DFT results

| Crystal | Space group | Case | Method | Result |
|---|---|---|---|---|
| O₁₂SiTa₄ | #82 | temperature: 1200 | PET-MAD corrected by r2SCAN | mean linear thermal expansion from 300 K to 1200 K in dynamics under a potential corrected by DFT 4.1 10⁻⁶/K; largest less least expansion among the cell's axes, from 300 K to 1200 K, in dynamics under a potential corrected by DFT 2.7 10⁻⁶/K; size of the mean linear thermal expansion from 300 to 1200 K 4.1 10⁻⁶/K |
| α-B₂O₃ | - | temperature: 1200 | PET-MAD corrected by r2SCAN | mean linear thermal expansion from 300 K to 1200 K in dynamics under a potential corrected by DFT 24.5 10⁻⁶/K; largest less least expansion among the cell's axes, from 300 K to 1200 K, in dynamics under a potential corrected by DFT 54.0 10⁻⁶/K; size of the mean linear thermal expansion from 300 to 1200 K 24.5 10⁻⁶/K |
| LiGaSi2O6 | Pma2 | temperature: 1200 | PET-MAD corrected by r2SCAN | mean linear thermal expansion from 300 K to 1200 K in dynamics under a potential corrected by DFT 1.5 10⁻⁶/K; largest less least expansion among the cell's axes, from 300 K to 1200 K, in dynamics under a potential corrected by DFT 7.6 10⁻⁶/K; size of the mean linear thermal expansion from 300 to 1200 K 1.5 10⁻⁶/K |
| NdVO4 | I41/amd | - | PET-OMat corrected by r2SCAN, by classical dynamics | mean linear thermal expansion from 300 K to 1200 K in dynamics under a potential corrected by DFT 5.7 10⁻⁶/K |
| berlinite (AlO₄P) | - | - | PET-MAD corrected by r2SCAN | mean linear thermal expansion from 300 K to 1200 K in dynamics under a potential corrected by DFT 14.5 10⁻⁶/K; size of the mean linear thermal expansion from 300 to 1200 K 14.5 10⁻⁶/K |
| Nd₂O₅Re | #87 | - | PET-OMat corrected by r2SCAN | mean linear thermal expansion from 300 K to 1200 K in dynamics under a potential corrected by DFT 11.6 10⁻⁶/K; size of the mean linear thermal expansion from 300 to 1200 K 11.6 10⁻⁶/K; largest less least expansion among the cell's axes, from 300 K to 1200 K, in dynamics under a potential corrected by DFT 3.6 10⁻⁶/K |
| La2O2(SO4) | C2/c | - | PET-MAD corrected by r2SCAN | mean linear thermal expansion from 300 K to 1200 K in dynamics under a potential corrected by DFT 14.9 10⁻⁶/K; size of the mean linear thermal expansion from 300 to 1200 K 14.9 10⁻⁶/K; largest less least expansion among the cell's axes, from 300 K to 1200 K, in dynamics under a potential corrected by DFT 6.7 10⁻⁶/K |
| O₅Ta₂ | #12 | temperature: 1200 | PET-MAD corrected by r2SCAN | mean linear thermal expansion from 300 K to 1200 K in dynamics under a potential corrected by DFT 2.1 10⁻⁶/K; largest less least expansion among the cell's axes, from 300 K to 1200 K, in dynamics under a potential corrected by DFT 7.7 10⁻⁶/K; size of the mean linear thermal expansion from 300 to 1200 K 2.1 10⁻⁶/K |
| CuNdO₈W₂ | #2 | - | PET-OMat corrected by r2SCAN, by classical dynamics | mean linear thermal expansion from 300 K to 1200 K in dynamics under a potential corrected by DFT 7.8 10⁻⁶/K |